Calculated properties

Calculations on a 5-atom molybdenum nucleus on the clean distorted cubic TaN(100) surface (lowest-energy 3D or upright configuration) with DFT-PBEsol (remark: a soft, vacancy-free slab, unlike the real crystal) yield a shortest Mo-Mo bond length in the cluster of 2.44 Å, a d_min(N_surf) of 2.04 Å, a net Bader charge of the cluster of 0.50 e, a μ_spin(cluster), Hirshfeld of 0.0 μ_B and an adhesion energy relative to the free cluster frozen in its supported geometry (positive = bound) of 12.61 eV.
With r2SCAN+rVV10, we obtain for Mo_4 cluster on α-cristobalite SiO2(101) functionalized with Cl at 4.9 per nm² (lowest-energy 3D or upright configuration) a shortest Mo-Mo bond length in the cluster of 2.19 Å, a d_min(O_surf) of 2.24 Å, a net Bader charge of the cluster of 0.92 e, a μ_spin(cluster), Hirshfeld of 0.1 μ_B and an adhesion energy relative to the free cluster frozen in its supported geometry (positive = bound) of 2.31 eV.
Calculations on Mo_3 on ML 1T-PtSe2 (lowest-energy structure lying parallel to the surface) with r2SCAN+rVV10 (remark: a lower structure may have been missed; the flat form isn't level) yield a shortest Mo-Mo bond length in the cluster of 2.07 Å, a d_min(Se_surf) of 2.43 Å, a net Bader charge of the cluster of 1.32 e, a μ_spin(cluster), Hirshfeld of 1.4 μ_B and an adhesion energy relative to the free cluster frozen in its supported geometry (positive = bound) of 4.69 eV.
With r2SCAN+rVV10, we obtain for a 3-atom Mo cluster on bare α-Al2O3(0001) (lowest flat-lying form) (remark: the flat form isn't level) a shortest Mo-Mo bond length in the cluster of 2.20 Å, a d_min(O_surf) of 2.19 Å, a net Bader charge of the cluster of 0.54 e, a μ_spin(cluster), Hirshfeld of 0.1 μ_B and an adhesion energy relative to the free cluster frozen in its supported geometry (positive = bound) of 5.24 eV.